BaCaTe2 (R3m), on the lattice of BaSrTe2 | B3LYP | computed E_g (direct) 3.240 eV
B2NP (P3m1), ε_biax = +2% in the (10-10) plane | DFT (PBEsol) (remark: doubtful: the gap is so narrow that the bands may be crossed or inverted) | computed E_g (direct) 0.542 eV